DFT results

formula	symmetry	system	theory	remark	result	measured
TiRu2Al	P4/mmm, #123	[001] axis strained uniaxially by +3%	DFT (PBEsol)	-	average lateral strain -0.783 %	-
Pb5Zr3Sn2O15	R3m	-	MACE-MPA-0 (machine-learned potential)	-	G_H 38.68 GPa; VRH Young's modulus 104.1 GPa; elastic tensor component C11 208.7 GPa; elastic tensor component C12 86.43 GPa; elastic tensor component C13 65.61 GPa; elastic tensor component C33 168.2 GPa	-
Sb6STe8	-	2D sheet, biaxial in-plane strain ε = +2.4%	AM05	-	IP 5.11 eV	-
Hf2NiGa8	P4/mmm, #123	-	DFT (PBE)	-	net magnetization 0.00 Bohr magnetons per atom	-
In5ScN6	R3, #146	-	SevenNet-l3i5 (machine-learned potential)	-	volume 15.8 Å3/atom	-
ordered RuGe0.5Si0.5	P4/mmm, #123	+2% (110) biaxial strain, out-of-plane dimension fixed	DFT (r2SCAN)	-	D(E) averaged from about 0.2 eV below to about 0.2 eV above E_F 0.169 states/eV per atom; E(ε) − E(0) 17.03 meV/atom; mean in-plane stress (negative in compression) 10.06 GPa	-
InAgTe2	P-421m	-	LAK	doubtful: it includes the strain energy of another functional's geometry	ΔH_f -0.20 eV/atom	InAgTe2 (I-42d): formation enthalpy = -123 kJ/mol
SrCaTiSnO6	I-4, #82	-1% isotropic strain within the (100) plane	rigid-ion Morse (force field)	-	E(ε) − E(0) 2.562 meV/atom; mean in-plane stress (negative in compression) -3.384 GPa	-